First-principles data

InGeTe2 (R-3m, No. 166), (0001) biaxial strain, ε = -1.5%
functional: HSE06
remark: without LO-TO splitting
highest zone-center phonon frequency: 154 cm-1